According to r2SCAN+rVV10, MgMnFeS3 (Cc) has a formation energy of -1.05 eV per atom.

At the r2SCAN+rVV10 level, Ga3S4 (No. 1) shows a formation energy of -0.74 eV per atom.

According to r2SCAN+rVV10, InPtS4 (No. 12) has a formation energy of -0.45 eV per atom.

According to r2SCANh, KNa3O8 (No. 12) has a formation energy of -0.87 eV per atom.

At the r2SCAN level, FeCoIrPt (P4mm) shows a formation energy of -0.14 eV per atom.

At the r2SCAN+rVV10 level, SnSiO4 (P2) shows a formation energy of -2.41 eV per atom.

According to r2SCAN, AuAlWO6 (Pbcm) has a formation energy of -1.92 eV per atom.

According to r2SCAN+U, Mg5Mo2O8 (I4/mmm) has a formation energy of -2.55 eV per atom.

At the HSE06+D3 level, Cl6CoTh (No. 52) shows a formation energy of -1.98 eV per atom.

At the r2SCAN level, AsCu3MnRu (No. 129) shows a formation energy of -0.04 eV per atom.

According to r2SCAN, HfSiY2 (No. 86) has a formation energy of -0.36 eV per atom.

At the r2SCAN+rVV10 level, Hf(CO3)2 (P21/c) shows a formation energy of -2.19 eV per atom.